DFT results

PET-MAD-S 1.6 (machine-learned potential) gives Cu2ZnGeS4 (copper zinc germanium sulfide) [Ama2, orthorhombic] a formation energy of -0.49 eV/atom.
mBEEF gives Ba4SbTe2I [I4/mmm, tetragonal] a formation energy of -1.86 eV/atom.
RPA@r2SCAN gives V3Ta3Ti2 [Immm, orthorhombic] a formation energy of 0.05 eV/atom.
PET-OMat-S (machine-learned potential) predicts that MnFePtNi [Pmmm] has a formation energy of -0.17 eV/atom.
OFR2 gives ZnSnPb2Te4 [R-3m, rhombohedral] (remark: doubtful: it includes the strain energy of another functional's geometry) a formation energy of -0.32 eV/atom.
DFT (LDA) predicts that GaLaO [P4/nmm, tetragonal] (remark: doubtful: it includes the strain energy of another functional's geometry) has a formation energy of -2.16 eV/atom.
DFT-PBEsol gives Ag2AuPdSi6 [P2, monoclinic] a formation energy of 0.08 eV/atom.
DFT-HSE06 gives Ge9C [I-4, tetragonal] a formation energy of 0.18 eV/atom.